crystal; space group; case; functional; remark; calculated Eg [eV]; experiment
Ba2 Hf1 O6 Ru1; Fm-3m, #225; +1.5% [001] uniaxial strain; HSE06; -; 0.00; -
SrHfO3; R3m; at 5 GPa; B3LYP; -; 5.77; SrHfO3 (cubic perovskite, Pm-3m) at ambient pressure: band gap = 6.1 eV
ZnTe; P63mc; +2% biaxial strain in the (0001) plane, other dimensions held; HSE06@PBE; -; 1.93; "unstrained ZnTe (phase not stated): band gap = 2.26 eV (300 K, direct; zincblende and wurtzite not distinguished)"
corundum-type Cr2O3; -; (10-10) in-plane biaxial strain of -2%; WC; -; 1.56; unstrained Cr2O3 (eskolaite, R-3c): band gap = 3.5 eV
As1 Cl1 Cu1 La1; R3m, #160; lattice fixed to that of LaCuPCl; PBEsol0; -; 3.33; -
S1 Sn1; Cmce, #64; -; HSE06@PBE; -; 1.07; S1 Sn1 (herzenbergite, Pnma): band gap = 1.1 eV (indirect)
Hf2ZrTiN4; Cmmm; at 2 GPa; r²SCAN; -; 0.00; -
C2 Si1 Zr1; R3m, #160; -; LDA (VWN); -; 0.93; -
CdPTe3; C2/m; -4.5% biaxial strain in the (001) plane; HSE06@PBE; doubtful: the step to a band edge, which was taken from another method's bands, may not hold here; 0.57; -
NbW2S6; -; sheet, +2% biaxial strain in its plane; GFN1-xTB (tight binding); -; 0.00; -
ordered Ga0.5Al0.5N; C2/m, #12; lattice fixed to that of ScAlN2; HSEsol; -; 2.13; -
Ag1 Cl6 Rb2 Sb1; Fm-3m, #225; (111) in-plane biaxial strain of +2.4%; r²SCAN; -; 1.53; -